Task: estimate the DFT (PBEsol) result for a (11-20)-oriented surface of rhombohedral Hf2CSb [No. 166] (6.8-Å-thick slab).
Answer: surface energy per unit area 1.90 J m⁻²

Q: What does HSE03 give for a (11-20)-oriented surface of rhombohedral intermetallic Sc4RhAu2Ag [No. 166] (4.7-Å-thick slab) (remark: doubtful: it includes the strain energy of another functional's geometry)?
A: The surface energy per unit area is 1.15 J m⁻².

Q: What does HSEsol give for a (101)-oriented surface of tetragonal intermetallic Zr4CuGa [No. 124] (6.1-Å-thick slab) (remark: doubtful: it includes the strain energy of another functional's geometry)?
A: The surface energy per unit area is 1.88 J m⁻².

Q: What does HSE06 hybrid DFT give for a (110)-oriented surface of monoclinic intermetallic Mg3Y4Ru2 [No. 10] (10.2-Å-thick slab) (remark: doubtful: it includes the strain energy of another functional's geometry)?
A: The surface energy per unit area is 1.17 J m⁻².

Q: What does r²SCAN+rVV10 give for a (11-20)-oriented surface of trigonal CsMnBiCl6 (cesium manganese bismuth chloride) [No. 149] (10.2-Å-thick slab) (remark: doubtful: it includes the strain energy of another functional's geometry)?
A: The surface energy per unit area is 0.25 J m⁻².

Q: What does MACE-MPA-0 (machine-learned potential) give for the (100) surface of ScPdCu [Cmcm] (4.2 Å film)?
A: The surface energy per unit area is 1.26 J m⁻².

Task: estimate the HSE06 hybrid DFT result for a (100)-oriented surface of tetragonal intermetallic CrAl4 [No. 87] (9.7-Å-thick slab) (remark: doubtful: it includes the strain energy of another functional's geometry).
Answer: surface energy per unit area 0.96 J m⁻²

Task: estimate the HSE06 hybrid DFT result for a (001)-oriented surface of tetragonal intermetallic MnPd4 [No. 87] (7.8-Å-thick slab) (remark: not the ground state; doubtful: it includes the strain energy of another functional's geometry).
Answer: surface energy per unit area 1.47 J m⁻²

Q: What does r²SCAN+D3(BJ)+SOC give for the (11-20) surface of InAlPSb [P3m1] (10.6 Å film) (remark: doubtful: it includes the strain energy of another functional's geometry)?
A: The surface energy per unit area is 0.55 J m⁻².

Task: estimate the r2SCAN meta-GGA result for the (110) surface of MoPd8 [I4/mmm] (11.6 Å film).
Answer: surface energy per unit area 1.59 J m⁻²

Q: What does DFT-LDA give for a (001)-oriented surface of monoclinic Ti2GeO6 [No. 15] (10.1-Å-thick slab) (remark: doubtful: it includes the strain energy of another functional's geometry)?
A: The surface energy per unit area is 1.23 J m⁻².

Task: estimate the r2SCAN meta-GGA result for a (100)-oriented surface of monoclinic HfSnSe2Te2 [No. 12] (18.6-Å-thick slab) (remark: doubtful: it includes the strain energy of another functional's geometry).
Answer: surface energy per unit area 0.01 J m⁻²

Q: What does HSE06 hybrid DFT give for a (010)-oriented surface of orthorhombic Cu2SiS2Se [No. 44] (22.0-Å-thick slab)?
A: The surface energy per unit area is 0.26 J m⁻².

Q: What does r²SCAN+rVV10 give for a (11-20)-oriented surface of rhombohedral W4C3 (tungsten carbide) [No. 166] (6.0-Å-thick slab)?
A: The surface energy per unit area is 2.87 J m⁻².

Q: What does DFT (PBEsol) give for a (001)-oriented surface of cubic CuTeSe [No. 198] (9.4-Å-thick slab)?
A: The surface energy per unit area is 0.26 J m⁻².

Task: estimate the AM05 result for a (010)-oriented surface of orthorhombic intermetallic YHfNi2Al4 [No. 38] (8.1-Å-thick slab) (remark: doubtful: it includes the strain energy of another functional's geometry).
Answer: surface energy per unit area 2.06 J m⁻²